the aqueous oxidation of the Si-Si bond of SiH2(OH)-SiH3 (a cluster model of silicon) by H2O2 with HCl (3 further explicit waters, etchant at 1 mol/L, its parts already together, multistep oxidation) was studied in ωB97M-V/SMD//B3LYP-D4 (remark: this method missed its lab check; the change with temperature is unreliable), where its Gibbs energy barrier at 80 °C (largest rise from the reactants or any minimum reached first) equals 102.4 kJ/mol and its log10 of the Eyring rate per bond in s⁻¹ (80 °C, 1 mol/L of preassociated etchant) equals -2.3. a Si vacancy with added 3 H near the interface of SiO2 on the polar faces of 4H-SiC (0.7 Å into the 4H-SiC from interface 1, the Si face, (0001), of 4H-SiC against SiO2) was studied in HSE06 (remark: one site in one model; a metastable level; the passivant doesn't stay bonded at the defect; the defect moves or rebonds away from this site; includes a wider rearrangement of the stack; its rebonding leaves an atom further out short of a bond; its depth differs with its charge; this method missed its lab check), where its transition level above valence band of 4H-SiC (+4/+3) equals 1.15 eV. A Zn atom (with a share of the trapped electrons; neighbours O at 2.00, 2.04 and 2.13 Å; nearest metal Ga at 2.60 Å; 1.6 Å from the defect) at an O vacancy (charge 0; the missing O was bonded to 1 Ga and 2 Zn; nearest metals Ga at 1.5 Å, Zn at 1.6 Å, Zn at 2.5 Å, Ga at 3.2 Å and Ga at 3.5 Å) in a-GaZnO (Ga:Zn = 5:1) was studied in HSE06 ΔSCF on r2SCAN geometries (remark: not checked against measurements; a learned potential made the glass), where its core-level Zn 2p binding-energy shift (relative to its element's mean in the defect-free film) equals 0.05 eV. a single W adatom on the Mg(0001) surface was studied in r2SCAN+rVV10, where its distance to the nearest Mg atom (at the easiest hop's saddle) equals 2.77 Å, its height above the clean surface's outermost atom (at the easiest hop's saddle) equals 1.90 Å and its magnitude of its Hirshfeld spin moment (at the easiest hop's saddle) equals 4.32 μB. rock salt-type GaN:Zn,Mo (25% Zn, 8.33% Mo, relative to all cations) (stress-free, one quasi-random Ga32Zn12Mo4N48 cell) was studied in r²SCAN (remark: not checked against measurements), where its lattice constant a equals 4.285 Å. Ru(tmm)(CO) adsorbed on Al/Ru-terminated RuAl(110) (tmm: trimethylenemethane) was studied in r2SCAN+rVV10//rev-vdW-DF2 (remark: the same calculation in rev-vdW-DF2 missed its lab check; the slab's lower magnetic state isn't used), where its formation energy (against Ru(s), CH4(g), H2O(g) and H2(g)) equals 4.97 eV. A B–Mn defect pair (B(Ga)–Mn(Ga)) in gallium nitride (charge 0, spin 2, about C1 symmetry, nucleus: N with 3 Ga at 1.92 to 1.94 Å and 1 Mn at 2.00 Å, 2.0 Å from the atom with the most spin) was studied in r2SCAN on HSE06 geometries (remark: in a test radical the isotropic part was over 25% off the all-electron value), where its isotropic ¹⁴N hyperfine coupling a equals 3.67 MHz and its axial ¹⁴N hyperfine coupling b (A∥ = a + 2b) equals -0.66 MHz. Within DD-PBE0 on HSE06 geometries, a Hf–Cu defect pair (Hf(Si)–Cu(i)) in alpha-quartz silica [P3221] (charge +2, spin 1/2, about C1 symmetry, nucleus: Hf with 4 O at 1.88 to 2.02 Å, part of the defect, 2.97 Å from the atom with the most spin) (remark: hardly checked against measurements for such a metal; the isotropic part lacks core polarization) is found to have an isotropic ¹⁷⁷Hf hyperfine coupling a of -5.33 MHz and an axial ¹⁷⁷Hf hyperfine coupling b (A∥ = a + 2b) of 0.26 MHz. C on N's site next to Hf on Al's site in wurtzite AlN [P63mc] (in its lowest form at each charge) was studied in r²SCAN (remark: not checked against measurements), where its lowest principal value of the elastic dipole (positive if it expands the crystal) (charge 0) equals 8.7 eV, its middle principal value of the elastic dipole (positive if it expands the crystal) (charge 0) equals 17.8 eV and its highest principal value of the elastic dipole (positive if it expands the crystal) (charge 0) equals 17.8 eV. the transition state of the gas-phase protolysis Co(acac)2 + HI → Co(acac)I + Hacac (quartet path; Hacac: acetylacetone (enol), acac: acetylacetonate) was studied in ωB97X-D3(BJ), where its Co-O distance (breaking bond) equals 2.00 Å, its Co-O Mayer bond order (breaking bond) equals 0.75, its H-I distance (breaking bond) equals 1.99 Å, its H-I Mayer bond order (breaking bond) equals 0.52, its Co-I distance (forming bond) equals 3.65 Å and its Co-I Mayer bond order (forming bond) equals 0.09. Within PBEsol on rescaled r2SCAN geometries, a free-standing [110] NW (diameter 1.05 nm) of hafnium nitride [Fm-3m] (24 atoms per repeat, as Hf12N12) (remark: not checked against measurements) is found to have an excess energy over the bulk crystal (0 K) of 0.742 eV/atom and an excess energy per nominal surface area (0 K) of 2.74 J/m². Within r2SCAN+rVV10, a slab model of the orthorhombic Pca21 HfO2 (111) surface (free-standing, 6 cation layers) (polar axis c, with 1 × (OH⁻ added on the positive face and H⁺ added on the negative face), doped with 2 N for O and 1 O vacancy per 45 Å² cell, dopants in the outermost cation layer at the polarization's positive face) (remark: this method missed its lab check; includes a lasting rearrangement of the host; the doped film is only metastable with the dopants in the middle) is found to have a segregation energy from the film's middle (negative if favorable) of -1.194 eV per N. Within HISS, a substitutional As impurity at the O site in cubic indium oxide (net spin 1 μB at charge +2 and 0 μB at charge +1) (remark: it has rearranged away from the named sites; one charge is never the lowest (negative U); the host also self-traps holes; such values missed their lab check) is found to have a vertical emission energy if radiative (hole capture at charge +1) of 1.11 eV and a vertical photoionization energy (hole release from charge +2) of 2.89 eV. A Si–vacancy defect pair (Si(Hf)–Vac(O)) in zircon-type hafnium silicate (charge +1, spin 1/2, about Cs symmetry, nucleus: Si with 3 O at 1.62 to 1.63 Å, with the most spin) was studied in DD-PBE0 on HSE06 geometries (remark: this charge is never the stable one; the isotropic part lacks core polarization), where its isotropic ²⁹Si hyperfine coupling a equals -720 MHz and its axial ²⁹Si hyperfine coupling b (A∥ = a + 2b) equals -49.6 MHz. the reaction Ti(cyclo[CCHCHCHCH])Cl3* → TiCl3* + cyclo[CCHCHCHCH]* on Si/Ti-terminated C54-TiSi2(131) (axes a < b < c) was studied in rev-vdW-DF2 (remark: this method puts whole depositions too far uphill; an adsorbate's ring lies on the surface, and has nearly left its metal; close to its periodic image, so may depend on the cell's size), where its reaction energy (each species adsorbed separately) equals -1.40 eV. Within HSE06 on r2SCAN+rVV10 geometries, polar orthorhombic (Pca21) HfO2 with Ca on 6.25% of the cation sites and compensating vacancies on 3.12% of the O sites ((111) film at 0% biaxial strain, one quasi-random Hf30Ca2O62 cell, uniform polarization reversal with the polar and spacer layers swapping roles) is found to have a calculated band gap (at the transition state) of 5.43 eV.